Computed values

Q: What does r2SCAN ΔSCF on r2SCAN+rVV10 geometries give for an N atom (in C6H18N3Si; bonded to 2 C and Si; one of 2 alike) of reacted SiH(NMe2)3 (split into C6H18N3Si (on O and Zn) and H (on Ga)) on bare amorphous InGaZnO₄ substrate (surface concentration Γ = 0.86 nm⁻²) (remark: not checked against measurements; one small patch, and a learned potential made the glass; other products may be lower)?
A: The chemical shift ΔEb of the N 1s core level relative to N with 2 C and one Si as bonded neighbours in an isolated HSi(NMe2)3 molecule is 0.59 eV, the initial-state N 1s CLS (ref.: N bonded to 2 C and Si in gas-phase TDMAS, SiH(NMe2)3) is 1.42 eV and the final-state (screening) part of the N 1s shift (relative to N bonded to 2 C and Si in gaseous SiH(NMe2)3) is -0.83 eV.

Task: estimate the PBEsol ΔSCF on r2SCAN geometries result for a Sc substitutional on Si (Sc_Si) in beta-silicon nitride (space group P6₃/m, #176) (charge -1, atom: N with 2 Si at 1.66 to 1.67 Å and 1 Sc at 1.99 Å, 2.0 Å from the defect) (remark: such values missed their lab check).
Answer: N 1s core-level shift relative to the same site in the perfect crystal -1.80 eV and N 1s binding energy minus its site-averaged value in the defect-free lattice -1.71 eV

Task: estimate the r2SCAN ΔSCF on r2SCAN+rVV10 geometries result for an N atom (bonded to 2 C and Zr; N-C 1.45 Å, N-Zr 2.11 Å) of intact adsorbed ZrCp(NMe2)3 on Ir(111), with a quarter layer of O in fcc hollows (2×2) (coverage 0.98 per nm²) (remark: not checked against measurements; the hole is probably overscreened in this small cell; a charge-transfer final state, so the main line may lie higher).
Answer: N 1s XPS chemical shift vs. N bonded to 2 C and Zr in gas-phase CpZr[N(CH3)2]3 (adsorbate-free surface work function added) 0.35 eV and final-state (screening) part of the N 1s shift (relative to N bonded to 2 C and Zr in gaseous ZrCp(NMe2)3, after adding the adsorbate-free surface's work function) -1.42 eV

Task: estimate the r2SCAN ΔSCF on r2SCAN+rVV10 geometries result for an N atom (in C4H13N2OZr; bonded to 2 C and Zr; accepting an H bond from O; one of 2 alike) of the adsorbed product of the step O-Zr(NMe2)3* + H2O → O-Zr(NMe2)2(OH)* + HNMe2 (earlier: Zr(NMe2)4 binds at O-H and loses NMe2 as HNMe2) on α-cristobalite SiO2(101) with 4.9 single silanols per nm² (coverage 0.61 per nm²) (remark: not checked against measurements; the product may have lower forms).
Answer: ΔBE(N 1s) relative to N bound to 2 C and Zr in Zr(NMe2)4(g) 0.57 eV, initial-state contribution to the N 1s core-level shift relative to N bonded to 2 C and Zr in gas-phase Zr(NMe2)4 1.12 eV and final-state (screening) part of the N 1s shift (relative to N bonded to 2 C and Zr in gaseous Zr(NMe2)4) -0.55 eV

Q: What does r2SCAN ΔSCF give for As on N's site next to interstitial Ga in wurtzite GaN (space group P63mc) (charge +3, atom: N with 5 Ga at 1.98 to 2.11 Å, 2.0 Å from the defect) (remark: such values missed their lab check)?
A: The N 1s BE shift vs. pristine crystal is 1.75 eV, the N 1s initial-state CLS vs. defect-free bulk is 1.99 eV and the final-state relaxation contribution to the N 1s BE shift from the perfect-lattice value is -0.24 eV.

Task: estimate the RPBE ΔSCF on r2SCAN+rVV10 geometries result for an N atom (bonded to 2 C and Hf; one of 2 alike) of intact adsorbed Hf(NMe2)4 on clean (110) surface of NiAl (surface concentration Γ = 1.08 nm⁻²) (remark: not checked against measurements; the hole is probably overscreened in this small cell).
Answer: N 1s core-level shift relative to N bonded to 2 C and Hf in gas-phase Hf(NMe2)4 (adsorbate-free surface's work function added) -0.14 eV

Q: What does PBEsol ΔSCF on r2SCAN geometries give for N on C's site next to interstitial O in 4H-SiC (space group P63mc) (4H polytype, charge +1, on the C site with 4 Si at 1.88 to 1.90 Å, atom: N with 4 Si at 1.82 to 2.03 Å and 1 O at 2.25 Å, part of the defect) (remark: such values missed their lab check)?
A: The N 1s core-level shift with respect to N_C in the +1 charge state is -0.30 eV.

Task: estimate the HSE06 ΔSCF on r2SCAN geometries result for the N–N complex (N_O–N_O) in rutile germanium dioxide (space group P4₂/mnm, #136) (charge +2, atom: N with 1 N at 1.24 Å and 1 Ge at 1.82 Å, part of the defect) (remark: such values missed their lab check).
Answer: N 1s core-level shift with respect to N_O in the -1 charge state 5.22 eV